Simulation summary

SbF5 [C2/c], (110) surface, ending in F over F, F, F and F, from the bulk band edges / HSE / ionization potential 12.1 eV
BaMnO2Se [Cmcm], (010) surface, ending in Se over Ba / r²SCAN / filled surface states above valence top 0.23 eV / tensile surface stress averaged over directions 1.0 N/m
TiRuRhGa (111) surface [F4̄3m], terminated by half a plane of Ti over Rh and, on the other side, terminated by half a plane of Ti over Ru / r²SCAN / mean surface energy 2.89 J/m² / mean tensile surface stress averaged over directions 1.3 N/m
La₅O₂NS₄ (001) surface [C2/m], terminated by half a plane of S over LaS, from the bulk band edges / HSE / electron affinity 3.3 eV
hcp Ni (0001) surface [P6₃/mmc], terminated by Ni over Ni / r²SCAN / moment within spheres of topmost atoms (Ni) 0.87 μB
ZnSe₂O₅ [Pbcn], N incorporated on the O sublattice, Wyckoff site 4c, atomic coordinates 0, 0.43, 0.25 / HSE / transition level above valence band (+3/+2) 0.74 eV / transition level below conduction band (+3/+2) 3.67 eV / transition level above valence band (0/-1) 1.29 eV / transition level below conduction band (0/-1) 3.12 eV
Sc₃Co₂Si₃ (100) surface [Cmcm], terminated by Sc₃Co₂Si₃ over Sc₃Co₂Si₃ / r²SCAN / outer atoms move out from slab middle (Sc) -0.06 Å / outer atoms move out from slab middle (Co) -0.10 Å
rutile SnO₂, N incorporated on the O sublattice complexed with a H interstitial defect / r²SCAN / binding energy (positive if they attract) (N_O(+1) + H_i(+1) → N_O–H_i(+2)) -0.08 eV / binding energy (positive if they attract) (N_O(0) + H_i(+1) → N_O–H_i(+1)) 0.08 eV / binding energy (positive if they attract) (N_O(-1) + H_i(+1) → N_O–H_i(0)) 1.97 eV
Ba2CaWO6 [I4/m], La on Ba's site / r2SCAN with HSE06 band edges (remark: further charges may be stable) / transition level above valence band (+1/0) 3.71 eV / transition level below conduction band (+1/0) 0.61 eV
L10 MnPt, Mn vacancy (V_{Mn}) diffusion, path: the easiest / r2SCAN on a learned potential's paths / migration barrier 1.31 eV
Cu2HgSiSe4 [Pmn21], Cu and Hg on each other's sites, charge: 0 / r²SCAN / energy to exchange two nearby atoms 0.32 eV
BaNb₂O₆ [Pbam], Co incorporated on the Nb sublattice / HSE / transition level above valence band (+2/+1) 0.09 eV / transition level below conduction band (+2/+1) 3.99 eV / transition level above valence band (+1/-1) 1.03 eV / transition level below conduction band (+1/-1) 3.05 eV / transition level above valence band (-1/-2) 1.25 eV / transition level below conduction band (-1/-2) 2.83 eV
Ge, monovacancy / r²SCAN (remark: at or just beyond a band edge in HSE06) / transition level above valence band (+1/0) -0.18 eV
6-MnP4 [P-1], (001) surface, ending in P over P and Mn, from the bulk band edges / HSE / electron affinity 4.6 eV
CdGa₄As₄S [R3m], As vacancy, at (0, 0, 0.05) on Wyckoff site 3a, growth optimized to form this defect / r2SCAN with HSE06 band edges (remark: further charges may be stable) / formation energy with Fermi level at valence band top (charge -3) 6.52 eV
CsCl-type YbCd / r²SCAN / states at Fermi level with spin-orbit coupling 2.10 per eV per atom
Cd₂GeAs₄ (101) surface [Pnma], terminated by 2 Cd over As / r²SCAN / outer atoms move out from slab middle (Cd) -1.04 Å
Sr3Al2Sn0.5Si1.5 [Immm], random alloy / r²SCAN / energy of formation -0.5 eV per atom
tetragonal YOF [P4/nmm], Zr on Y's site / r2SCAN with HSE06 band edges / unpaired electrons (charge +1) 0.00 / unpaired electrons (charge 0) 1 / unpaired electrons (charge -1) 0.00
D019 WCo3 [P63/mmc], dilute Ag solute / r²SCAN (remark: it replaces Co) / heat of solution at saturation 1.96 eV / change of volume 7.0 Å³ per solute atom
C, interstitial Ge (Geᵢ) diffusion, diamond-cubic, q=0, unpaired electrons: 2 / RPA+ on r2SCAN's orbitals (remark: If the spin changes on the way, to 0 unpaired electrons, the barrier in r2SCAN could be as low as 7.22 eV, or lower if opposite spins part; If the spin changes on the way, to 0 unpaired electrons, the barrier in HSE06 could be as low as 7.20 eV, or lower if opposite spins part; The program warned of lost_moment) / migration barrier (in all three dimensions) 7.90 eV
MgHgSi₂P₄ [I4̄], Al incorporated on the Mg sublattice / r2SCAN with HSE06 band edges / transition level above valence band (+1/0) 2.17 eV / transition level below conduction band (+1/0) 0.03 eV
HfZrO₄ [P1̄], Al incorporated on the Hf sublattice / r2SCAN with HSE06 band edges / emission width at 300 K (electron capture at charge 0) 0.68 eV
Cs₂Ni₃S₄ [P6₃/mmc], F incorporated on the S sublattice, 4f (1/3, 2/3, z) with z = 0.65, growth limit where the defect's ΔH_f is lowest / r2SCAN+rVV10 with HSE06 band edges / formation energy with Fermi level at valence band top (charge +1) 0.92 eV / formation energy with Fermi level at valence band top (charge 0) 1.75 eV / formation energy with Fermi level at valence band top (charge -1) 3.72 eV